DFT results

| compound | space group | method | K<sub>0</sub> [GPa] |
|---|---|---|---|
| NiCuIn<sub>4</sub> intermetallic | P4/mmm, No. 123 | DFT-PBEsol | 84 |
| chalcopyrite ZnSnAs2 | I-42d | MACE-MPA-0 (machine-learned potential) | 60 |